{"formula": "ZnTe", "sg": "Pmmn", "case": "(010) surface, 13.2 Å film", "experiment": "ZnTe (F-43m): surface energy 0.56 J/m² ((110) face, fracture energy, fracture experiments)", "xc": "hybrid DFT (HSE06)", "specific surface energy [J/m^2]": 0.13}
{"formula": "CrIr₅", "sg": "#38", "xc": "PET-OMat-S (machine-learned potential)", "lowest zone-center optical phonon frequency (negative if imaginary) [1/cm]": 67.77}
{"formula": "HgRhF₆", "sg": "#148", "xc": "PBEsol+DMFT", "maximum PM-phase persistent d-shell moment [μB]": 0.908, "instantaneous d-shell moment (maximum over sites) [μB]": 1.345}
{"formula": "Hg2NbF6", "sg": "P-31m", "case": "(10-10) surface, 13.0 Å film", "xc": "DFT (r2SCAN)", "electronic DOS in a window of about ±0.2 eV centered on the Fermi energy [states/eV per atom]": 0.092}
{"formula": "La₂Pd₃AuP₄", "sg": "#115", "case": "neutral gold on the palladium site (4-fold site), 40-atom supercell", "xc": "hybrid DFT (HSE06)", "electronic DOS in a window of about ±0.4 eV centered on the Fermi energy [states/eV per atom]": 0.260}
{"formula": "CaTi₂WO₈(010) surface", "sg": "#12", "case": "t_film = 9.6 Å", "xc": "DFT (LDA)", "remark": "doubtful: it includes the strain energy of another functional's geometry", "specific surface energy [J/m^2]": 1.16}
{"formula": "NbPt₂", "sg": "#71", "case": "substitutional indium impurity at the platinum site, 1 out of 18", "xc": "optPBE-vdW", "remark": "doubtful: it includes the strain energy of another functional's geometry", "substitution energy [eV]": 1.08}
{"formula": "ruthenium(IV) oxide (RuO₂)", "sg": "#205", "case": "substitutional scandium impurity at the ruthenium site, 1 out of 8", "xc": "hybrid DFT (HSE06)", "electronic DOS in a window of about ±0.4 eV centered on the Fermi energy [states/eV per atom]": 0.271}
{"formula": "beta-platinum(IV) oxide", "case": "substitutional gallium impurity at the platinum site, 1 out of 8", "xc": "DFT (r2SCAN)", "total magnetic moment per cell [μB]": 0.930, "largest atomic spin magnetic moment [μB]": 0.070}
{"formula": "TaMoO₄(110) surface", "sg": "#109", "case": "t_film = 9.7 Å", "xc": "hybrid DFT (HSE06)", "EA [eV]": 5.06}
{"formula": "SrRuTeO₆", "sg": "#149", "case": "neutral vacancy on the oxygen sublattice, 27-site supercell, all Δμ = 0 relative to the elemental phases", "xc": "DFT (r2SCAN)", "ΔE_f [eV]": 3.01}
{"formula": "LaY₅N₆", "sg": "#12", "case": "substitutional hafnium impurity at the yttrium site (site 2 of 3), 1 out of 20", "xc": "hybrid DFT (HSE06)", "substitution energy [eV]": -0.37}